Computed values

Compound & Symmetry & Functional & Wavelength (dip in reflectance) [nm] & Reflectance (dip in reflectance) [%] \\
\hline
Mg3HfPt12 & P4/mmm & r2SCAN & 650 & 54 \\
AgCa & Cmcm & r2SCAN & 740 & 67 \\
In$_5$AuBa$_2$ & Cmcm & r2SCAN & 520 & 57 \\
CuCoTi$_2$ & P4/mmm & r2SCAN & 610 & 44 \\
Hf$_4$AgTe$_8$ & F-43m & r2SCAN+rVV10 & 400 & 25 \\
HfZr3Pd4 & Pm & r2SCAN & 410 & 37 \\
ZnPdRhSr$_2$ & Imm2 & r2SCAN & 500 & 44 \\
Sr$_2$Au$_4$Ge$_3$Bi & P-4m2 & r2SCAN & 580 & 44 \\
BaSrAuZn & F-43m & r2SCAN & 390 & 18 \\
Sc$_8$CAs$_3$S$_3$ & R-3m & r2SCAN & 700 & 22 \\
InRhBa & P2$_1$3 & r2SCAN & 460 & 43 \\
LaY2Mg3RhIr2 & Amm2 & r2SCAN & 580 & 53 \\
Cr$_3$MnCu$_2$O$_8$ & R-3m & r2SCAN+U & 500 & 15 \\
Ru$_3$ZrSc$_2$ & P-3m1 & r2SCAN & 750 & 40 \\
Al$_{13}$Ba$_7$ & P-3m1 & r2SCAN & 620 & 53 \\
AgAu2Zn8 & Immm & r2SCAN & 480 & 64 \\
Pd2PtZn8 & C2/m & r2SCAN & 430 & 42 \\
GaIrRhNb & I-4m2 & r2SCAN & 610 & 51 \\
LaAsSe & Cmce & r2SCAN+rVV10 & 420 & 33 \\
Au$_6$MgBa$_2$Si & R-3m & r2SCAN & 530 & 49 \\
Sn$_2$AuAgSr & I-4m2 & r2SCAN & 720 & 38 \\
MgSnTe2 & R-3m & r2SCAN+rVV10 & 490 & 44 \\
La2NF2 & P-3m1 & r2SCAN+rVV10 & 560 & 8 \\
Al$_4$W$_3$ & I4/mmm & r2SCAN & 530 & 38 \\
Zn$_4$AuCu$_4$ & I4/mmm & r2SCAN & 540 & 56 \\
Al$_7$Cu$_4$Y$_3$ & C2/m & r2SCAN & 440 & 48 \\
Ga$_5$MoSc$_2$ & I4mm & r2SCAN & 620 & 51 \\
IrLa$_4$TeSe$_2$ & P2/m & r2SCAN+rVV10 & 620 & 22 \\
GaAgLa$_2$ & P4/mmm & r2SCAN & 480 & 52 \\
Ca3Ag2Sn & P-3m1 & r2SCAN & 510 & 42 \\
Ru$_3$FeO$_6$ & Cmmm & r2SCAN+U & 520 & 23 \\
Ga$_2$Ir$_2$CoMnTi$_2$ & P-4m2 & r2SCAN & 620 & 44 \\